the gas-phase protolysis SiH3N(CH3)2 + H2O2 → SiH3OOH + HN(CH3)2; CCSD(T)//ωB97X-D3(BJ) (remark: the same calculation in ωB97M-V missed its lab check on activation energies); enthalpy of activation at 298 K (singlet pathway, from separated reactants): 44.1 kJ mol⁻¹
hydroxylated anatase TiO2(001), with 4.7 terminal OH per nm², N atom (in C5H9N2, which has no bond to the surface; bonded to 3 C; one of 2 alike) of reacted 1,3-dimethylimidazol-2-ylidene (turned into C5H9N2 (with H from the slab, with no bond to the surface)), coverage 0.78 per nm²; HSE06 ΔSCF on r2SCAN+rVV10 geometries (remark: not checked against measurements; the real surface's full reconstruction is left out; other products may be lower); ΔEB(N 1s) relative to N bonded to 3 C in gas-phase IMe: 2.12 eV
O vacancy with added 2 H near the interface of SiO2 on relaxed Si0.5Ge0.5(001), 0.0 Å deep in a-SiO2, measured from interface 1; r2SCAN (remark: one site in one model; not checked against measurements); binding energy (positive if bound) relative to 2 separate atoms of interstitial H 8.6 Å into the Si0.5Ge0.5 (Fermi level at the VBM of Si0.5Ge0.5): 2.49 eV; binding energy (positive if bound) relative to 2 separate atoms of interstitial H 8.6 Å into the Si0.5Ge0.5 (Fermi level at mid-gap of Si0.5Ge0.5): 2.61 eV; binding energy (positive if bound) relative to 2 separate atoms of interstitial H 8.6 Å into the Si0.5Ge0.5 (Fermi level at the CBM of Si0.5Ge0.5): 2.02 eV
GaP, Ga on the P site, lowest formation energy configuration for each q; r2SCAN (remark: not checked against measurements); lowest principal value of the force dipole tensor at defect charge q = -1, Fermi level at the top of the valence band (positive when it dilates the crystal): -0.3 eV; intermediate principal value of the elastic dipole tensor (positive = expansive) for charge state -1, Fermi level at the VBM: 6.3 eV; maximum eigenvalue of the elastic dipole tensor Pij for q = -1 and EF = E_VBM (positive = expansive): 6.3 eV
amorphous Ga-Zn-O with Ga:Zn = 1:2, O atom (bonded to 1 Ga and 3 Zn; 3.72 Å from the defect) at interstitial H (charge -1; as a hydroxyl; nearest metals Zn at 2.5 Å, Ga at 2.5 Å, Zn at 2.6 Å, Zn at 2.7 Å and Zn at 3.0 Å); HSE06 on r2SCAN geometries (remark: such values missed their lab check; a learned potential made the glass; metals trap two of the electrons, and in HSE06 such forms are almost never as stable as charge +1; includes a lasting rearrangement of the glass); ¹⁷O quadrupole coupling constant (C_Q): 2.12 MHz
bare GaAs(110), F atom (bonded to W; one of 6 alike) of intact adsorbed WF6, coverage 0.74 per nm²; PBEsol ΔSCF on r2SCAN+rVV10 geometries (remark: not checked against measurements; less sure, as electrons probably drifted into a level that the hole pulls down); chemical shift ΔEb of the fluorine 1s binding energy relative to fluorine bonded to tungsten in WF6 vapour: -3.30 eV
fluorinated Y2O3(111) surface of the bixbyite phase at a F coverage of 3.1 nm⁻², reaction Y* + PMe3(g) → Y(PMe3)* at a top Y atom (originally bonded to 3 O and 3 F), in-plane supercell area: 1.94 nm2; RPBE//r2SCAN+rVV10 (remark: not checked against measurements; a state may be metastable); ΔE of ligand uptake: 0.07 eV
reaction Rh(hfac)(CO)2* + O* → Rh(hfac)(CO)* + CO2* on Rh(100), hfac: hexafluoroacetylacetonate; rev-vdW-DF2 (remark: this method puts whole depositions too far uphill); surface reaction energy ΔE, each adsorbate in its own cell: 0.60 eV
amorphous In-Zn-O with In:Zn = 2:1, O atom (bonded to 3 In; 2.12 Å from the defect) at interstitial H (charge +1; as a hydroxyl; nearest metals Zn at 2.4 Å, In at 2.6 Å, In at 2.8 Å, In at 2.8 Å and In at 3.4 Å); r2SCAN (remark: not checked against measurements; a learned potential made the glass; includes a lasting rearrangement of the glass; without the cell's charged background, about 0.2 eV higher per unit of positive charge; with the core hole its sign may differ); initial-state ΔBE(O 1s) vs. the O mean in the defect-free film: 0.10 eV; initial-state O 1s core-level binding energy shift relative to the same atom in the defect-free structure: 0.15 eV
wurtzite GaN with Ca on 18.8% of the cation sites and compensating vacancies on 6.25% of the N sites, stress-free, one quasi-random Ga39Ca9N45 cell; r2SCAN+rVV10; effective number of nearest neighbors of Ga: 3.8; mean bond length at Ga sites: 1.944 angstrom; effective number of nearest neighbors of Ca: 3.6; mean bond length at Ca sites: 2.301 angstrom; effective number of nearest neighbors of N: 3.6; mean bond length at N sites: 1.957 angstrom
the aqueous oxidation of the Si-Si bond of Si(OH)3-Si(OH)3 (a cluster model of silicon) by peracetic acid, 3 further explicit waters, etchant at 1 mol/L, multistep oxidation; PBE0-D3(BJ)/SMD//B3LYP-D4 (remark: this method missed its lab check); Δ‡G at 25 °C (greatest increase from the reactants or any preceding local minimum): 81.9 kJ mol⁻¹; log10 k (Eyring, per bond, k in s⁻¹, 25 °C, 1 M etchant): -1.5
monoclinic HfO2 [P21/c], Al on Hf's site next to Ba on Hf's site, charge -3, atom: Al with 5 O at 1.78 to 2.01 Å, part of the defect; r2SCAN ΔSCF (remark: such values missed their lab check, which had only other elements); Al 2p core-level shift with respect to Al_Hf in the -1 charge state: -0.83 eV; Al 2p initial-state CLS vs. Al_Hf (q = -1): -0.86 eV; final-state relaxation contribution to the Al 2p BE shift (reference: Al on the Hf sublattice at charge -1): 0.03 eV
sphalerite (ZnS), S-site P, spin state with total moment 0 μB for defect charge +1 and 1 μB for defect charge 0; DD-r2SCAN + one-dimensional multiphonon theory with HSE06 coupling (remark: a lower electronic state was found; one vibration describes it poorly; such values missed their lab check badly, and real capture can be far faster); direct multiphonon hole capture cross-section at room temperature, charge state 0: 1.2e-14 cm²
GaN, Ga-site Be complexed with Ga-site Al, charge 0, spin 1/2, about Cs symmetry, nucleus: N with 1 Al at 1.89 Å and 2 Ga at 1.94 Å, with the most spin; HSE06; p-orbital spin population in the atom's PAW sphere: 0.510 electrons
bilayer of H-WSeTe (Se-W-Te from the bottom) sliding from AbA BcB to AbA CaC stacking, atomic planes listed from the bottom, A/B/C for anions and a/b/c for cations; optB86b-vdW (remark: not checked against measurements; sensitive to the choice of valence shells); interlayer binding energy (in AbA BcB stacking): 25.37 meV/Å²; sliding energy barrier from AbA BcB stacking: 22.17 meV per unit cell; sliding barrier per area (out of AbA BcB stacking): 2.201 meV/Å²; energy barrier for sliding out of AbA CaC stacking: 14.00 meV per unit cell; peak interlayer shear stress (out of AbA BcB stacking): 540 MPa
reaction AlH3(N(CH3)3)* → AlH3* + N(CH3)3* on Al/Ir-terminated IrAl(110) precovered with 9.8 F per nm², periodic surface cell of 1.02 square nanometres; rev-vdW-DF2 (remark: this method missed its lab check on clean surfaces' barriers; the layer has a lower arrangement that the search missed; the surface itself rearranges; counts from the reactant's rearranged layer; the search may have missed a lower arrangement of the layer; may include a further rebuilding of the surface; no saddle was found on the path; the clean surface's value is doubtful); peak energy shift ΔE_peak vs. the clean surface (proposed path, gas-referenced energies): -1.24 eV